Simulation summary

| crystal | symmetry | system | method | result |
|---|---|---|---|---|
| Ag2ZnSiS4 | Pc | +3% uniaxial strain along [010] | GGA-PBEsol | average volume per atom 20.4 Å3/atom |
| SnTi2Ca2O8 | C2/m, No. 12 | uniaxially strained by -3% along [001] | rigid-ion Morse (force field) | average volume per atom 13.0 Å3/atom |
| ordered TlBr0.8I0.2 | C2/m, No. 12 | - | r²SCAN | formation energy from the elements -1.02 eV atom⁻¹ |
| L12 PdCu3 | Pm-3m | -3% uniaxial strain along [111], other dimensions held | MS2 | DOS within ~0.2 eV of E_F 0.357 states/eV per atom; mean carrier speed at the Fermi energy 7.006 10⁵ m/s |